When Au on Si's site next to interstitial Mn in diamond cubic Si (Fd-3m) (in its lowest form at each charge) is calculated with HSE06 hybrid DFT, the V_rel (q = -1, EF = VBM) is 13.0 Å³, the defect relaxation volume in charge state -1 at EF = E_CBM is 15.8 Å³, the change in formation energy per unit tensile biaxial strain in the (001) plane for charge state -1 with the Fermi level at the valence band maximum is -100 meV/%, the strain derivative of the defect formation energy for uniaxial stress along [110] (tensile strain positive), charge state -1, EF at the VBM, minimum over defect orientations is -53 meV/% and the maximum strain derivative of the defect formation energy over orientations, uniaxial tension along [110], charge state -1, Fermi level at the VBM is -40 meV/%.